Computed values

* BeZn4Se3Te2 (Imm2): PBEsol (remark: doubtful) mean electronic relative permittivity 7.869, mean lattice thermal conductivity at 300 K 10.71 W/(m K), mean lattice thermal conductivity at 300 K with a single isotope of each element 11.16 W/(m K), long-wavelength refractive index (mean over directions) 2.805